TlBa2AcO5 (space group Cmc21) by r2SCAN + SOC → r2SCAN-calculated gap including spin-orbit effects 1.21 eV
LaMgSn2 (space group P4/mmm) by DFT (r2SCAN) → electric field gradient (EFG) V_zz at lanthanum nuclei -3.03 ×10²¹ V/m², (V_xx − V_yy)/V_zz at the La site 0.00, absolute value of the nuclear quadrupole coupling constant of lanthanum 15.1 MHz, max. NQR freq. (La) 3.23 MHz, electric field gradient (EFG) V_zz at magnesium nuclei 0.54 ×10²¹ V/m², (V_xx − V_yy)/V_zz at the Mg site 0.00
Pr8B7Cl7 (space group P-1) by DFT (r2SCAN) → elastic constant C44 25.2 GPa, elastic constant C55 31.4 GPa, elastic constant C66 40.1 GPa, elastic constant C14 1.2 GPa, elastic constant C15 -0.4 GPa, elastic constant C16 0.0 GPa
Na2Pd6P (space group Fm-3m) by DFT (r2SCAN) → real part of the dielectric constant at a wavelength of 633 nm -5.1, imaginary part of the dielectric function at 633 nm 9.6
CaV2F12 (space group P-1) by r2SCAN+rVV10 → elastic constant C44 14.8 GPa, elastic constant C55 16.6 GPa, elastic constant C66 7.4 GPa, elastic constant C14 -3.2 GPa, elastic constant C15 0.0 GPa, elastic constant C16 -2.3 GPa
Ca2La8Cr5Ti5O30 (space group P-1) by r2SCAN+U shifted to the HSE06 gap → refractive index in the long-wavelength limit 2.38, high-frequency relative permittivity 5.68, n at 589 nm 1.86, static electronic birefringence 0.037, birefringence at a wavelength of 589 nm 0.223, threshold energy for direct absorption of 1 per micrometer 1.45 eV
CsInSe2 (space group C2/c) by r2SCAN+rVV10 → occupation n_5p per Cs atom 6.0, cesium 5p band centre (filled states only, valence band top at zero) -7.73 eV, occupation n_5s per In atom 1.0, indium 5s band centre (filled states only, valence band top at zero) -5.41 eV, occupation n_5p per In atom 1.6, occupation n_4p per Se atom 4.8
Rb3K3MgBr8 (space group R-3m) by r2SCAN+rVV10 → CBM effective mass 0.43 m0
Sc6OsZn5 (space group Cmmm) by DFT (r2SCAN) → occupation n_3d per Sc atom 2.1, band center ε_3d − E_F of occupied Sc states -1.72 eV, occupation n_5d per Os atom 7.3, band center ε_5d − E_F of occupied Os states -2.19 eV, occupation n_3d per Zn atom 9.9, band center ε_3d − E_F of occupied Zn states -7.24 eV
Mg3In2Sn3 (space group Immm) by DFT (r2SCAN) (remark: metallic, and in good metals electrons carry most of the heat) → bulk-to-shear modulus ratio 4.57, longitudinal wave velocity 3.29 km/s, transverse sound velocity 1.35 km/s, average speed of sound 1.53 km/s, Debye temperature (Θ_D) 158 K, minimum lattice contribution to the thermal conductivity 0.40 W/(m K)
AuV3O9 (space group C2/c) by DFT (r2SCAN) → occupation n_5d per Au atom 8.6, gold 5d band centre (filled states only, valence band top at zero) -3.24 eV, occupation n_3d per V atom 2.9, vanadium 3d band centre (filled states only, valence band top at zero) -3.34 eV, occupation n_2p per O atom 4.7, oxygen 2p band centre (filled states only, valence band top at zero) -2.52 eV
Li6Au5Zn (space group C2/m) by DFT (r2SCAN) → R(450 nm) 71 %, R(550 nm) 76 %, R(633 nm) 80 %, R(650 nm) 80 %
SrMnHfN3 (space group P2_1/m) by DFT (r2SCAN) → mean Bader atomic volume of strontium 18.3 Å3, mean Bader atomic volume of manganese 9.8 Å3, mean Bader atomic volume of hafnium 11.3 Å3, mean Bader atomic volume of nitrogen 16.8 Å3
Rb3VF6 (space group C2/m) by r2SCAN+U → magnetic polarization J 0.13 T
MoSi (space group Pnma) by DFT (r2SCAN) → imaginary part of the interband dielectric function at 0.5 eV 9.8, imaginary part of the interband dielectric function at 0.75 eV 27, imaginary part of the interband dielectric function at 1 eV 39, imaginary part of the interband dielectric function at 1.25 eV 38, imaginary part of the interband dielectric function at 1.5 eV 32, imaginary part of the interband dielectric function at 2 eV 23
PbInNpCl6 (space group P-31c) by r2SCAN+rVV10 → in-plane (ab) electron effective mass 42 m0